Simulation summary

At the PBEsol level, the band of the C-H stretch of CH bonded to two C and Ru (5 modes per cell) at the reacting site after the step RuCp2 → Ru(C5H5)* + C5H5* on clean W(110) (computational cell 1.1 nm² in area) (remark: not checked against measurements; the product may have lower forms) shows an infrared intensity per cell for polarization perpendicular to the surface of 1.5 km/mol. At the HSE06 on r2SCAN geometries level, an O atom (bonded to 2 Ga and 2 Zn; 3.40 Å from the defect) at an O vacancy (charge +2; the missing O was bonded to 2 In and 2 Zn; nearest metals In at 1.8 Å, Zn at 2.0 Å, Zn at 2.3 Å, In at 3.0 Å and Ga at 3.3 Å) in amorphous InGaZnO_x (In/Ga/Zn molar ratio 2/3/1) (remark: such values missed their lab check; a learned potential made the glass) shows a ¹⁷O quadrupolar coupling constant C_Q of 3.07 MHz. According to HSE06, a C-for-O substitution adjacent to a Ge-for-Zr substitution (C(O)–Ge(Zr)) in monoclinic zirconia (P21/c) (charge -1, spin 1/2, on the O site with 4 Zr at a mean 2.21 Å, about C1 symmetry, nucleus: Ge with 3 O at 1.81 to 1.87 Å and 1 C at 1.91 Å, part of the defect, 1.91 Å from the atom with the most spin) (remark: this charge is never the stable one; the isotropic part lacks core polarization) has a ⁷³Ge Fermi contact hyperfine interaction of 31.1 MHz and an anisotropic ⁷³Ge hyperfine coupling constant b (A∥ = a + 2b) of -0.70 MHz. According to transition-state theory on r2SCAN+rVV10, an adsorbed Ag monomer on ML 1T-HfSe2 (remark: this method missed its lab check on barriers; may depend on the cell and k-mesh) has a single-path hopping rate in the most favourable direction at 25 °C of 3.7e+08 s⁻¹, a single-path hopping rate in the most favourable direction at 100 °C of 2e+09 s⁻¹, a single-path hopping rate in the most favourable direction at 250 °C of 1.4e+10 s⁻¹ and a single-path hopping rate in the most favourable direction at 400 °C of 4e+10 s⁻¹. At the r2SCAN molecular dynamics level, a primary B recoil in boron nitride (hexagonal BN structure, atom with 3 N neighbours, 192 atoms at 0 K, lattice from r2SCAN+rVV10, recoil direction [-1 0.31 0.69 0.57] (47° from a bond), passing 0.8 Å from the N atom 4.0 Å along the path) shows a maximum displacement of the primary knock-on atom after a recoil of 11.9 eV of 1.30 Å, a maximum displacement of the primary knock-on atom after a recoil of 14.3 eV of 1.54 Å, a maximum displacement of the primary knock-on atom after a recoil of 17.2 eV of 1.90 Å, a maximum displacement of the primary knock-on atom after a recoil of 20.6 eV of 2.40 Å, a maximum displacement of the primary knock-on atom after a recoil of 22.6 eV of 2.71 Å and a maximum displacement of the primary knock-on atom after a recoil of 24.8 eV of 2.89 Å. According to PBEsol ΔSCF on r2SCAN+rVV10 geometries, a C atom (in a molecule with no bond to the surface; bonded to 3 H and Pt; one of 3 alike) of intact adsorbed Pt(MeCp)Me3 on hydroxylated α-Al2O3(0001), with 15.3 bridging OH per nm² (coverage 0.73 per nm²) (remark: its lab check passed, but had no case like this) has an E_B(C 1s) (adsorbate-free surface E_vac = 0, calibrated to one experimental line) of 288.68 eV. According to r2SCAN, single-layer TiOCl2 with the NbOI2-type structure (paraelectric reference structure, lattice constants of the ferroelectric phase) (remark: not checked against measurements) has a relative energy (polar phase set to zero) of 267.60 meV per 8-atom cell. According to r2SCAN+rVV10, an interstitial C atom (C(i)) in Mg3CdTe4 (P-43m) (alloy with ordered site occupancies) (remark: the spin is unsure; a lower state may be missing) has a local magnetic moment on the C atom in charge state +3, within its PAW sphere of 0.44 μB, a local magnetic moment on the C atom in charge state +1, within its PAW sphere of 0.42 μB, a local magnetic moment on the C atom in charge state 0, within its PAW sphere of 0.64 μB and a local magnetic moment on the C atom in charge state -1, within its PAW sphere of 0.38 μB.